Computed values

film of tetragonal BaNb4O6(001) on rhombohedral CuGaO2(01-12)
functional: r²SCAN+rVV10
remark: this method failed a lab check: work of separation
ideal work of separation: 1.32 J/m^2

TiAl-terminated Ti3AlC(001) (antiperovskite type) covered by Ti(0001)
functional: r²SCAN+rVV10
ideal work of separation: 3.43 J/m^2
adhesion energy Wad (capped at twice the metal's surface energy): 3.43 J/m^2
contact angle θ: 64.7 deg
interfacial distance: 2.07 Å

film of tetragonal IrO2(110) on cubic BaO(100)
functional: r²SCAN+rVV10
shortest interfacial contact distance: 1.96 Å
interfacial dipole energy: 3.53 eV

film of orthorhombic Ca3AsN(100) on tetragonal SnO2(100), coincidence cell 3
functional: r²SCAN+rVV10
ideal work of separation: 1.30 J/m^2
shortest interfacial contact distance: 2.37 Å
interfacial dipole energy: -3.65 eV

film of cubic PdCu3(111) on cubic Cu(111)
functional: r²SCAN+rVV10
ideal work of separation: 3.75 J/m^2
shortest interfacial contact distance: 2.52 Å
junction contact potential: 0.0419 eV

film of hexagonal Ru(0001) on orthorhombic Pd3B(010)
functional: r²SCAN+rVV10
ideal work of separation: 3.84 J/m^2
shortest interfacial contact distance: 2.65 Å
junction contact potential: 0.639 eV

LiNi4Cd8 (I4/mmm), partner: Mg(0001), face: (1 0 0)
functional: a learned potential, on a structure that it relaxed and DFT didn't
adhesion work with the magnesium (0001) surface predicted by a machine-learned interatomic potential on its own optimized geometry, without DFT optimization: 1.94 J/m^2

YAlO3(100) (orthorhombic perovskite type) covered by Cu3Au(111)
functional: r²SCAN+rVV10
interfacial distance: 2.18 Å

film of orthorhombic SiS2(010) on tetragonal BiOCl(001)
functional: r²SCAN+rVV10
ideal work of separation: 0.304 J/m^2
shortest interfacial contact distance: 3.55 Å
interfacial dipole energy: -0.352 eV

film of rhombohedral CrBr3(0001) on hexagonal ZnO(0001)A
functional: r²SCAN+rVV10
ideal work of separation: 0.414 J/m^2
shortest interfacial contact distance: 2.92 Å
interfacial dipole energy: 0.0918 eV

Pm-3m Ca3BiN(110) on Fm-3m SrF2(110)
functional: r²SCAN+rVV10
ideal work of separation: 0.823 J/m^2
shortest interfacial contact distance: 2.19 Å
interfacial dipole energy: 0.867 eV

film of tetragonal CaMoO4(001) on tetragonal CaWO4(001)
functional: r²SCAN+rVV10
ideal work of separation: 1.48 J/m^2
shortest interfacial contact distance: 2.42 Å
interfacial dipole energy: 0.0213 eV

film of tetragonal In(110) on cubic Mo(110), coincidence cell 2
functional: r²SCAN+rVV10
ideal work of separation: 2.68 J/m^2
shortest interfacial contact distance: 2.81 Å
junction contact potential: -0.676 eV

film of tetragonal In(110) on cubic Cu(100), coincidence cell 3
functional: r²SCAN+rVV10
ideal work of separation: 2.16 J/m^2
shortest interfacial contact distance: 2.54 Å
junction contact potential: -0.475 eV

tetragonal CuGaS2(110) covered by cubic Cs2PbCl6(110)
functional: r²SCAN+rVV10 with HSE06 band edges
valence band offset of Cs2PbCl6 with respect to CuGaS2: -1.15 eV
conduction band offset of Cs2PbCl6 with respect to CuGaS2: -0.914 eV

film of cubic Na2O(110) on tetragonal BaTiO3(110), coincidence cell 2
functional: r²SCAN+rVV10
ideal work of separation: 1.25 J/m^2
shortest interfacial contact distance: 2.04 Å
interfacial dipole energy: -2.99 eV